Simulation summary

Compound; Space group; Method; net spin moment [Bohr magnetons per atom]
strontium lanthanum niobium oxide (SrLaNb2O8); #82; r²SCAN; 0.08
thallium copper fluoride (TlCu2F8); #97; r²SCAN; 0.09